First-principles data

## Lu4Zr3O12 (P-1)
RS-DDH results
calculated widest gap near the Fermi level: 6.465 eV
calculated gap between filled and empty levels: 6.465 eV

## IrGe4 (P3_121), zirconium on the iridium site (Zr_Ir), 1/6 substitution
hybrid DFT (HSE06) results
remark: doubtful: it includes the strain energy of another functional's geometry
substitution energy: 2.47 eV

## Y3SnTe2 (C2/c), iodine on the tellurium site (I_Te) (site 2 of 2), 1/12 substitution
hybrid DFT (HSE06) results
density of states within about 0.4 eV of the Fermi level: 0.303 states/eV per atom

## CuAlTe2 (Pm), two-dimensional structure, 2-layer
r2SCAN+D3(BJ)+SOC results
calculated smallest direct gap: 1.187 eV
experimental value: bulk CuAlTe2 (I-42d): band gap = 2.06 eV

## Ga2SeS (Imm2), sheet, 1 layer
rev-vdW-DF2 results
electron affinity: 4.06 eV

## BaIrGe (P2_13), (001) facet, 10.1 Å thick
DFT (r2SCAN) results
density of states within about 0.2 eV of the Fermi level: 0.413 states/eV per atom

## Y4Ga2O (I4/mmm), (100) facet, 9.0 Å thick
BEEF-vdW results
remark: doubtful: it includes the strain energy of another functional's geometry
surface energy: 1.07 J/m2

## Ni5Al (P-62m)
DFT-PBEsol results
density of states within about 0.2 eV of the Fermi level: 1.395 states/eV per atom
spin polarisation near the Fermi level: -37.00 %
shear modulus (Hill average): 82.96 GPa
Young's modulus (Hill average): 220.1 GPa
elastic constant C11: 331.3 GPa
elastic constant C12: 174.1 GPa

## Pt5Cu4 (P1), neutral copper monovacancy (V_Cu) (site 2 of 4), 36-site supercell
DFT-PBEsol results
density of states within about 0.4 eV of the Fermi level: 0.842 states/eV per atom

## InMnGaF6 (P312), (11-20) surface, 5.4 Å film
DFT (r2SCAN) results
surface energy: 0.24 J/m2

## Pt2Co2SiGe (P4mm)
SevenNet-l3i5 (machine-learned potential) results
elastic constant C44: 12.23 GPa
Poisson's ratio (Hill average): 0.432

## Sc4AgCu (P4/mmm)
DFT-PBEsol results
lowest optical phonon at the zone centre (negative if imaginary): 74.22 cm⁻¹

## Rh4Cu (R-3m), (10-11) surface, 9.2 Å film
HSE12s results
work function: 4.73 eV

## MgSn2As2, (11-20)-oriented film, thickness t ≈ 8 Å (ordered-cell indices), Zn substitution at the outermost Sn sites
BEEF-vdW results
calculated band gap: 0.00 eV

## 2H-TaS2 (P63/mmc), Gd substituting for Ta, 12.5% Gd
r2SCAN+D3(BJ) results
density of states within about 0.4 eV of the Fermi level: 0.389 states/eV per atom
spin polarisation near the Fermi level: 8.90 %
net spin moment of the cell: 5.338 μB
largest spin moment on one atom: 6.984 μB

## InMnI3, (110)-oriented film, thickness t ≈ 8 Å (ordered-cell indices), Cl substitution at the outermost I sites
DFT (r2SCAN) results
ionization potential: 5.96 eV

## CaAu2Zn5 (Immm), (010) facet, 11.1 Å thick
r2SCAN+SOC results
calculated band gap: 0.00 eV

## Co6Pd (I4/mmm), (100) facet, 5.1 Å thick
vdW-DF results
largest spin moment on one atom: 1.873 μB

## RaSr3S4 (Cmmm), Y substituting for Sr (site 2 of 2), 8.33% Y
DFT (r2SCAN) results
lattice constant a: 8.726 Å
lattice constant b: 12.32 Å
lattice constant c: 4.343 Å
mean distance from the doped site to its 6 nearest neighbours: 2.880 Å
change in volume per atom: -1.988 %

## B8 MgTe, (11-20) facet, 12.5 Å thick
HSE12s results
electron affinity: 3.94 eV

## MgYPt2 (P4/mmm), (110) facet, 7.3 Å thick
hybrid DFT (HSE06) results
remark: doubtful: it includes the strain energy of another functional's geometry
surface energy: 1.09 J/m2

## Hf2TaNbGe2 (Immm), (001) facet, 7.3 Å thick
N12 results
remark: doubtful: it includes the strain energy of another functional's geometry
surface energy: 1.98 J/m2

## PdAu2Sn6 (C2/m), (100) facet, 15.1 Å thick
DFT-PBEsol results
surface energy: 0.76 J/m2

## YRhZn (P-62m)
hybrid DFT (HSE06) results
remark: doubtful: it includes the strain energy of another functional's geometry
formation energy: -0.83 eV/atom

## La2AsSe (Pmmn), neutral As vacancy, 32-atom cell
DFT (r2SCAN) results
density of states within about 0.4 eV of the Fermi level: 0.480 states/eV per atom

## In5N4P (Cm), S substituting for N (site 4 of 4), 1 in 12
MS-B86bl results
density of states within about 0.4 eV of the Fermi level: 0.094 states/eV per atom

## Zr3Ir2RhAl3 (P-62m), (10-10) facet, 6.1 Å thick
DFT-PBEsol results
calculated band gap: 0.00 eV

## Cd4GeSiO8 (P2/m)
RS-DDH results
calculated widest gap near the Fermi level: 2.582 eV
calculated gap between filled and empty levels: 2.582 eV

## Ta2NbW5 (I4/mmm), (100) surface, 9.0 Å film
DFT (r2SCAN) results
remark: doubtful
density of states within about 0.2 eV of the Fermi level: 0.610 states/eV per atom

## CrB-type TaB, silver on the tantalum site (Ag_Ta), 1/14 substitution
MACE-MPA-0 (machine-learned potential) results
substitution energy: 4.14 eV

## Hf3ZrBi2As2 (P3m1), (11-20) facet, 3.9 Å thick
hybrid DFT (HSE06) results
work function: 4.41 eV

## Fe2CoPtB2 (Fmm2), (110) facet, 7.4 Å thick
HISS results
calculated band gap: 0.00 eV